formula & symmetry & method & formation energy [eV/atom] \\
\hline
monoclinic CsGaSe₃ & P2₁/c, monoclinic & r²SCAN+rVV10 & -0.94 \\
orthorhombic Sc₄PdTe & Pnma, orthorhombic & r²SCAN & -0.78 \\
NdPt3B & P4mm & r²SCAN & -0.96 \\
Sc2GaP & Cmcm & r²SCAN & -1.18 \\
tetragonal Hf₂Ta₂Ru & I4/mmm, tetragonal & r²SCAN & -0.28 \\
orthorhombic Ca₂RhIr₄B₄ & Fmmm, orthorhombic & r²SCAN & -0.70 \\
cubic Gd₄CoCd & F-43m, cubic & r²SCAN & -0.17 \\
orthorhombic K₂PdBrCl₃ & Amm2, orthorhombic & r²SCAN+rVV10 & -1.57 \\